At the r²SCAN+rVV10 level, tetragonal Rb₂CdSiTe₄ (I4̄2m, tetragonal) shows an electron mass (in the ab plane) of 0.38 m_e and an electron mass (along c) of 0.39 m_e.